crystal & space group & system & functional & remark & result & measured \\
\hline
ZrFeOs$_2$B$_2$ & Cmmm & - & DFT (PBEsol) & - & formation energy -0.42 eV per atom & - \\
Ca$_2$MnBr$_6$ & C2/m & - & HSE06 hybrid DFT & - & largest local spin magnetic moment μ$_{spin}$ 4.670 μ_B & - \\
CuAlSeTe & I2$_1$2$_1$2$_1$ & point defect $\mathrm{S_{Se}}$, 1 in 8 & HSE06 hybrid DFT & - & calculated max. energy gap near E$_F$ 1.828 eV; calculated occupied-unoccupied gap 1.828 eV & - \\
Ga2Al2N3P & R3m & Ge substituting for Al (3-fold site), 1 in 8 & DFT (PBEsol) & - & ΔE$_{sub}$ 3.26 eV & - \\
Nb2Mn3Pt & P63/mmc & Ni substituting for Pt, 1 in 6 & r2SCAN meta-GGA & - & density of states N(E) averaged over approximately E$_F$ ± 0.4 eV 0.922 states/eV per atom & - \\
Mg$_3$RhPt$_2$In$_3$ (10$\bar{1}$0) & P$\bar{6}$2m & 6.7 Å film & DFT (PBEsol) & - & surface energy σ 1.25 J m⁻² & - \\
Hf4S3Se4Te & P3m1 & - & rVV10 & - & density of states N(E) averaged over approximately E$_F$ ± 0.4 eV 0.213 states/eV per atom; arithmetic mean of the Voigt and Reuss shear moduli 22.52 GPa; Young's modulus (Voigt–Reuss–Hill average) 55.86 GPa; stiffness matrix element C11 111.7 GPa; stiffness matrix element C12 23.07 GPa; stiffness matrix element C13 11.95 GPa & - \\
RbTlS (11$\bar{2}$0) & P3m1 & 4.3 Å film & r2SCAN meta-GGA & - & surface energy σ 0.23 J m⁻² & - \\
ordered BaAl$_{0.5}$Ga$_{1.5}$O$_4$ & P3 & - & DFT (PBEsol) & doubtful & reciprocal of the direction-averaged inverse hole effective mass 2.333 m_e & - \\
Ti$_{10}$PtSb$_5$ & I422 & - & N12 & - & density of states N(E) averaged over approximately E$_F$ ± 0.4 eV 1.037 states/eV per atom & - \\
HfRhPtIn & - & (100) film, about 8 Å thick, with Tl for the outermost In & HSE06 hybrid DFT & - & calculated bandgap 0.00 eV & - \\
ilmenite-type CdSnO$_3$ & - & point defect $\mathrm{Ag_{Sn}}$, 12.5% Ag & HSE06 hybrid DFT & - & calculated max. energy gap near E$_F$ 1.318 eV; calculated occupied-unoccupied gap 0.000 eV; net spin magnetisation per cell 1 μ_B; largest local spin magnetic moment μ$_{spin}$ 0.442 μ_B & undoped CdSnO3 (ilmenite, R-3): band gap 3.07 eV \\
ordered Hf$_{0.75}$Zr$_{0.25}$S$_{1.75}$Se$_{0.25}$ & Pm & point defect $\mathrm{V_{S}}$[0] (site 4 of 7), 24-atom cell & DFT-LDA & - & calculated occupied-unoccupied gap 0.000 eV & - \\
CaNi$_4$Si$_2$ (001) & P4$_2$/mnm & 7.2 Å film & MACE-MPA-0 (machine-learned potential) & - & surface energy σ 1.72 J m⁻² & - \\
ScRuNiSi2 & I-4m2 & (100) surface, 5.8 Å film & DFT (PBEsol) & - & surface energy σ 2.31 J m⁻² & - \\
Hf2Ta3Si4 & P21/c & (100) surface, 12.8 Å film & HISS & - & electron work function 4.78 eV & - \\
Bi$_2$In$_3$SbTe$_9$ & Cm & two-dimensional (2D) nanosheet, 2 layers & HSE06+D3 & doubtful & ionisation energy 5.46 eV & - \\
Ni$_3$O$_4$ & Cmmm & point defect $\mathrm{V_{O}}$[0] (5-fold site), 28-atom cell & r2SCAN meta-GGA & - & density of states N(E) averaged over approximately E$_F$ ± 0.4 eV 0.277 states/eV per atom; degree of spin polarisation around E$_F$ 10.30 %; net spin magnetisation per cell 15.66 μ_B; largest local spin magnetic moment μ$_{spin}$ 1.691 μ_B & - \\
HgZn$_2$S$_2$Te & Imm2 & point defect $\mathrm{In_{Hg}}$, 1 in 5 & DFT (PBEsol) & - & density of states N(E) averaged over approximately E$_F$ ± 0.4 eV 0.106 states/eV per atom & - \\
TaWReS6 & Cm & - & SevenNet-0+D3(BJ) (machine-learned potential) & without LO-TO splitting & highest phonon wavenumber at q = 0 (without LO–TO splitting) 416 1/cm & - \\
La$_2$NiTiO$_6$ & R$\bar{3}$ & - & r2SCAN meta-GGA & not the ground state & total magnetic moment per atom 0.20 μB/atom & - \\
K2SnSeTe & P21/m & - & DFT-LDA & - & reciprocal of the direction-averaged inverse hole effective mass 0.414 m_e & - \\
Sr$_2$Ag$_2$Ge (010) & C2/c & 11.9 Å film & HSEsol & - & calculated bandgap 0.00 eV & - \\
Ca$_2$Cu$_4$Si$_3$P & P4mm & point defect $\mathrm{As_{P}}$, 1 in 4 & r2SCAN meta-GGA & - & a 4.012 Å; c 9.921 Å; average of the 5 shortest interatomic distances from the doping site 2.487 Å; per-atom volume change ΔV/V$_0$ 0.832 % & - \\
Mg6ZnGa & C2/m & neutral C interstitial, 32-atom cell & SCAN+rVV10 & - & density of states N(E) averaged over approximately E$_F$ ± 0.4 eV 0.366 states/eV per atom & - \\
ordered In$_{0.25}$Al$_{0.75}$As$_{0.25}$Sb$_{0.75}$ & P1 & point defect $\mathrm{As_{Al}}$[0] (site 1 of 3), 32-atom cell & DFT (PBEsol) & - & calculated occupied-unoccupied gap 0.125 eV & - \\
Co$_2$NiCu (100) & I$\bar{4}$m2 & 3.5 Å film & MACE-MPA-0 (machine-learned potential) & - & surface energy σ 2.03 J m⁻² & - \\
Pb$_3$Sn$_2$Se$_5$ (11$\bar{2}$0) & R$\bar{3}$m & 6.4 Å film & DFT (PBEsol) & - & surface energy σ 0.54 J m⁻² & - \\
α-SnS & Pnma & - & rev-vdW-DF2 & - & reciprocal of the direction-averaged inverse hole effective mass 0.275 m_e & hole mass 0.95 m_e (orthorhombic, density-of-states) \\
PtTe$_5$ & P2/m & - & r2SCAN meta-GGA & - & minimum distance between any two atoms 2.720 Å & - \\
D03 Fe$_3$Ge & - & point defect $\mathrm{Pt_{Fe}}$ (next to 8 Fe), 4.17% Pt & TM & - & density of states N(E) averaged over approximately E$_F$ ± 0.4 eV 0.891 states/eV per atom; degree of spin polarisation around E$_F$ -16.67 %; net spin magnetisation per cell 42.4 μ_B; largest local spin magnetic moment μ$_{spin}$ 2.462 μ_B & - \\
La3Ni7Cu2 & C2/m & - & r2SCAN+rVV10 & - & density of states N(E) averaged over approximately E$_F$ ± 0.4 eV 0.646 states/eV per atom & - \\